DFT results

Crystal  Space group  Case  Functional  MLFF-predicted migration energy Em for 3D diffusion of H_i [eV]
La3Al5O12  Ia-3d, #230  ion: H, by: interstitial, directions: 3  a learned potential (on structures that it relaxed and DFT didn't)  0.445
alumotantite (aluminum tantalate)  -  ion: H, by: interstitial, directions: 3  a learned potential (on structures that it relaxed and DFT didn't)  1.567
monoclinic gadolinium molybdate  -  ion: H, by: interstitial, directions: 3  a learned potential (on structures that it relaxed and DFT didn't)  1.158
AlVO3  R-3  ion: H, by: interstitial, directions: 3  a learned potential (on structures that it relaxed and DFT didn't)  0.748
ScVO3  Ibca, #73  ion: H, by: interstitial, directions: 3  a learned potential (on structures that it relaxed and DFT didn't)  0.922